Computed values

According to HSE06, the (110) face of ScHfIrPd (#216) (11.5 Å thick layer) (remark: doubtful: it includes the strain energy of another functional's geometry) has a surface energy of 1.48 J/m².
At the r²SCAN level, the (100) surface of CsAlTe2 (I4/mcm) (9.0 Å film) shows a surface energy of 0.19 J/m².
According to HSE06, the (10-10) face of Pt$_3$Cu (#166) (4.7 Å thick layer) (remark: doubtful: it includes the strain energy of another functional's geometry) has a surface energy of 1.89 J/m².
According to optPBE-vdW, the (010) face of V$_3$WRu$_2$ (#65) (19.1 Å thick layer) (remark: doubtful: it includes the strain energy of another functional's geometry) has a surface energy of 2.92 J/m².
According to HSE06, the (110) face of TiSnS$_3$Se (#44) (15.1 Å thick layer) (remark: doubtful: it includes the strain energy of another functional's geometry) has a surface energy of 0.24 J/m².
At the LDA level, the (010) face of Sr$_2$CaP$_4$ (#43) (12.8 Å thick layer) (remark: doubtful: it includes the strain energy of another functional's geometry) shows a surface energy of 0.69 J/m².
According to BLYP, the (100) face of AlSb (#136) (15.0 Å thick layer) (remark: doubtful: it includes the strain energy of another functional's geometry) has a surface energy of 0.43 J/m².
According to r²SCAN, the (001) face of Y$_4$ScAs$_5$ (#87) (8.5 Å thick layer) has a surface energy of 0.73 J/m².